DFT results

Formula	System	Functional	Remark	NQCC C_Q for ¹⁷O [MHz]
gallium zinc oxide (amorphous, 2 Ga per 1 Zn)	O atom (bonded to 2 Ga and 2 Zn; 3.11 Å from the defect) at interstitial H (charge +1; as a hydroxyl; nearest metals Ga at 2.3 Å, Zn at 2.4 Å, Ga at 2.5 Å, Ga at 2.5 Å and Zn at 2.6 Å)	HSE06 on r²SCAN geometries	such values missed their lab check; a learned potential made the glass	2.15